Calculations on Pd-doped Σ3 (111)[1-10] symmetric tilt grain boundary of fcc Cu (substituting for Cu on the boundary plane, one solute atom per 0.66 nm²) with r2SCAN (remark: this method missed its lab check) yield a segregation energy from substitutional solution in bulk copper (negative when the solute is bound) of 0.01 eV.